Calculated properties

Crystal; Space group; Method; Mean nearest-neighbour (NN) distance of bismuth for a coordination number of 9 [Å]
orthorhombic Sc8C2Bi3Pb; Amm2, orthorhombic; DFT-r2SCAN; 3.162